Simulation summary

compound, space group, system, method, remark, E_form [eV]
yttrium scandate, "R3, No. 146", "neutral Sc vacancy (V_{Sc}) (site 2 of 2), 30-atom cell, from the pure elements", DFT-HSE06, -, 13.6
Mg3YPd4, "P4/mmm, No. 123", "neutral Mg vacancy (V_{Mg}) (site 3 of 3), 32-atom cell, from the pure elements", DFT-r2SCAN, -, 2.6
YSc3In2N6, "P3m1, No. 156", "neutral F in an interstitial position (F_{i}), 48-atom cell, from the pure elements", DFT-PBEsol, -, -0.3
Zr3Ni4Ge2Si2, "C2/m, No. 12", "neutral Ni-on-Ge antisite defect (Ni_{Ge}), 33-atom cell, from the pure elements", DFT-r2SCAN, -, 1.5
Ag3InTiSe4, P-43m, "neutral Ag-on-Ti antisite, 36-atom cell, from the pure elements", DFT-PBEsol, -, 4.2
tetragonal germanium disulfide, "I-42d, No. 122", "neutral Xe in an interstitial position (Xe_{i}), 30-atom cell, Ge-rich", DFT-HSE06, doubtful: it includes the strain energy of another functional's geometry, 3.8
SrYGa, "P4/nmm, No. 129", "neutral H in an interstitial position (H_{i}), 24-atom cell, from the pure elements", PET-OMAD-S (machine-learned potential), -, -0.5
In2Ga2P3As, R3m, "neutral H interstitial, 48-atom cell, from the pure elements", DFT-PBEsol, -, 1.2